P4/nmm Ba2OTe(001) on P4/nmm PrSF(001) by r2SCAN+rVV10 with HSE06 band edges (remark: 4f levels left out) => hole barrier from Ba2OTe into PrSF 2.01 eV, electron barrier from PrSF into Ba2OTe 2.35 eV
film of trigonal gallium phosphate (10-10) on tetragonal tin dioxide (101) by r2SCAN+rVV10 with HSE06 band edges => hole barrier from GaPO4 into SnO2 -1.21 eV, electron barrier from SnO2 into GaPO4 2.65 eV
film of trigonal boron oxide (01-11) on cubic barium stannate (110) by r2SCAN+rVV10 with HSE06 band edges => hole barrier from B2O3 into BaSnO3 0.386 eV, electron barrier from BaSnO3 into B2O3 6.32 eV
P63/mmc InSe(0001) on I-42d MgGeAs2(110) by r2SCAN+rVV10 with HSE06 band edges => hole barrier from InSe into MgGeAs2 -0.361 eV, electron barrier from MgGeAs2 into InSe -0.752 eV
Pnma Ca3SiO(110) on P63/mmc BN(0001) by r2SCAN+rVV10 with HSE06 band edges => hole barrier from Ca3SiO into BN 4.36 eV, electron barrier from BN into Ca3SiO -0.607 eV
film of cubic aluminum arsenide (110) on cubic indium antimonide (110) by r2SCAN+rVV10 with HSE06 band edges => hole barrier from AlAs into InSb -0.948 eV, electron barrier from InSb into AlAs 0.943 eV
film of cubic ceria(110) on orthorhombic strontium metatantalate (100) by r2SCAN+rVV10 with HSE06 band edges => hole barrier from CeO2 into SrTa2O6 1.49 eV, electron barrier from SrTa2O6 into CeO2 0.168 eV
F-43m AlSb(111)B on P63/mmc MoSe2(0001) by r2SCAN+rVV10 with HSE06 band edges => hole barrier from AlSb into MoSe2 -0.0374 eV, electron barrier from MoSe2 into AlSb 0.115 eV
P4/nmm Bi2OS2(001) on P-62m SrP(10-10) by r2SCAN+rVV10 with HSE06 band edges => hole barrier from Bi2OS2 into SrP -0.909 eV, electron barrier from SrP into Bi2OS2 -1.11 eV
film of cubic indium antimonide (110) on cubic cesium lead chloride (110) by r2SCAN+rVV10 with HSE06 band edges => hole barrier from InSb into CsPbCl3 1.34 eV, electron barrier from CsPbCl3 into InSb -0.125 eV
film of rhombohedral sodium yttrium sulfide (0001) on cubic lanthanum zirconate (110) by r2SCAN+rVV10 with HSE06 band edges => hole barrier from NaYS2 into La2Zr2O7 1.68 eV, electron barrier from La2Zr2O7 into NaYS2 -0.687 eV
film of cubic SiGe(110) on orthorhombic strontium pyroniobate (010) by r2SCAN+rVV10 with HSE06 band edges => hole barrier from SiGe into Sr2Nb2O7 3.71 eV, electron barrier from Sr2Nb2O7 into SiGe 0.667 eV
film of hafnium oxide (110) [Pca2_1] on cubic cesium hexachloroplumbate(IV) (110) by r2SCAN+rVV10 with HSE06 band edges => hole barrier from HfO2 into Cs2PbCl6 0.383 eV, electron barrier from Cs2PbCl6 into HfO2 4.00 eV
film of orthorhombic KAs(001) on cubic barium zirconate (100) by r2SCAN+rVV10 with HSE06 band edges => hole barrier from KAs into BaZrO3 3.35 eV, electron barrier from BaZrO3 into KAs 0.0131 eV
P21/c BaO2H2(10-1) on Cmcm SnSe(111) by r2SCAN+rVV10 with HSE06 band edges => hole barrier from BaO2H2 into SnSe -3.41 eV, electron barrier from SnSe into BaO2H2 2.58 eV
F-43m AlSb(110) on Im-3 IrAs3(110) by r2SCAN+rVV10 with HSE06 band edges => hole barrier from AlSb into IrAs3 -0.618 eV, electron barrier from IrAs3 into AlSb 0.208 eV